{"formula": "ordered NiGe0.75Si0.25(012)", "sg": "P21/m", "case": "ISPIN = 1", "xc": "DFT (r2SCAN)", "surface formation energy [J/m²]": 1.39}
{"formula": "Cd8 Mg27 Sn1 Te36", "sg": "P-4m2", "xc": "HSEsol", "theoretical E_gap [eV]": 1.51}